First-principles data

one carbon atom introduced into the amorphous Ta4N structure, in one cell, at the highest saddle of the easiest endless path, with nearby atoms Ta 2.03, Ta 2.04, Ta 2.25, Ta 2.26, Ta 2.28 Å away, without zero-point energy / PBEsol on rescaled r2SCAN geometries (remark: not checked against measurements; for H in metallic glasses such barriers are mostly above the measured ones; a learned potential made the glass) / activation energy of permeation (per atom, from diamond) 0.71 eV
one carbon atom introduced into the amorphous W36Si14N50 structure, not ZPE-corrected, mean across cells / PBEsol on rescaled r2SCAN geometries (remark: not checked against measurements; a cell of the glass isn't fully settled; the settled glass's own saddles weren't calculated, which makes the barrier unsure; the glass itself settled at a saddle, which makes this unsure; leaves out a cell with no converged saddle; for H in metallic glasses such barriers are mostly above the measured ones; a learned potential made the glass) / activation energy of permeation (per atom, from diamond) 3.12 eV
one oxygen atom introduced into the amorphous Hf41Si11N48 structure, one model cell, saddle point controlling the easiest unbounded migration path, neighbouring Si (1.90 Å) and Hf (2.02, 2.15 Å), no ZPE / PBEsol on rescaled r2SCAN geometries (remark: not checked against measurements; the glass itself settled at a saddle, which makes this unsure; for H in metallic glasses such barriers are mostly above the measured ones; a learned potential made the glass) / activation energy of permeation (per atom, from triplet O2 gas) -2.36 eV
one bromine atom introduced into the amorphous Ru50Ta50 structure, in one cell, at the highest saddle of the easiest endless path, with nearby atoms Ru 2.36, Ru 2.42, Ta 2.54, Ta 2.54, Ta 2.61, Ta 2.64 Å away, without zero-point energy / RPBE on rescaled r2SCAN geometries (remark: not checked against measurements; for H in metallic glasses such barriers are mostly above the measured ones; a learned potential made the glass) / activation energy of permeation (per atom, from Br2 gas) 4.59 eV
one carbon atom introduced into the amorphous WN structure, single configuration, highest saddle point along the easiest infinite (percolating) pathway, N/W/W/W neighbours at 1.37/2.01/2.02/2.32 Å, no zero-point correction / PBEsol on rescaled r2SCAN geometries (remark: not checked against measurements; a lower path may have been missed; for H in metallic glasses such barriers are mostly above the measured ones; a learned potential made the glass) / activation energy of permeation (per atom, from diamond) 3.60 eV
an extra Cl atom in amorphous Ti42C17N41, mean over cells, without zero-point energy / RPBE on rescaled r2SCAN geometries (remark: not checked against measurements; the glass itself settled at a saddle, which makes this unsure; an unconverged hop may be higher; leaves out a cell with no converged saddle; for H in metallic glasses such barriers are mostly above the measured ones; a learned potential made the glass) / activation energy of permeation (per atom, from Cl2 gas) 3.21 eV
one helium atom introduced into the amorphous Ti37Al27C36 structure, one model cell, saddle point controlling the easiest unbounded migration path, neighbouring Ti (1.82 Å) and Al (2.17, 2.36 Å), no ZPE / RPBE on rescaled r2SCAN geometries (remark: not checked against measurements; for H in metallic glasses such barriers are mostly above the measured ones; a learned potential made the glass) / activation energy of permeation (per atom, from He gas) 2.92 eV / activation energy of diffusion 1.52 eV
one chlorine atom introduced into the amorphous Ta50Si20N30 structure, not ZPE-corrected, mean across cells / RPBE on rescaled r2SCAN geometries (remark: not checked against measurements; a lower path may have been missed; the chain of hops may not join up in DFT; for H in metallic glasses such barriers are mostly above the measured ones; a learned potential made the glass) / activation energy of permeation (per atom, from Cl2 gas) 4.10 eV
an extra He atom in amorphous W2N, mean over cells, without zero-point energy / r²SCAN (remark: not checked against measurements; leaves out a cell with no converged saddle; for H in metallic glasses such barriers are mostly above the measured ones; a learned potential made the glass) / activation energy of permeation (per atom, from He gas) 4.18 eV / activation energy of diffusion 3.17 eV
one argon atom introduced into the amorphous Ru50Ta50 structure, in one cell, at the highest saddle of the easiest endless path, with nearby atoms Ru 2.32, Ta 2.34, Ru 2.39, Ta 2.70 Å away, without zero-point energy / PBEsol on rescaled r2SCAN geometries (remark: not checked against measurements; for H in metallic glasses such barriers are mostly above the measured ones; a learned potential made the glass) / activation energy of permeation (per atom, from Ar gas) 8.51 eV
one carbon atom introduced into the amorphous MoN structure, in one cell, at the highest saddle of the easiest endless path, with nearby atoms N 1.95, N 1.97, Mo 2.01, Mo 2.10, Mo 2.15 Å away, without zero-point energy / PBEsol on rescaled r2SCAN geometries (remark: not checked against measurements; for H in metallic glasses such barriers are mostly above the measured ones; a learned potential made the glass) / activation energy of permeation (per atom, from diamond) 3.32 eV
one boron atom introduced into the amorphous Ta36Si14N50 structure, in one cell, at the highest saddle of the easiest endless path, with nearby atoms N 1.87, Si 1.96, Ta 2.07, Ta 2.11, Ta 2.19 Å away, without zero-point energy / r²SCAN (remark: not checked against measurements; for H in metallic glasses such barriers are mostly above the measured ones; a learned potential made the glass) / activation energy of permeation (per atom, from α-rhombohedral B) 2.06 eV / activation energy of diffusion 2.18 eV